DFT results

| formula | space group | case | functional | lowest optical phonon frequency at Γ (imaginary shown as negative) [cm⁻¹] | direction-averaged optical dielectric constant | orientationally averaged refractive index in the long-wavelength limit |
|---|---|---|---|---|---|---|
| HgGeF6 | R-3m | on the lattice of HgHfF6 | DFT (PBEsol) | 39.93 | 2.455 | 1.567 |